Calculated properties

orthorhombic ZnTiCSe in Pmm2, No. 25 was studied in DFT-PBE, where its volume equals 17.7 Å³/atom.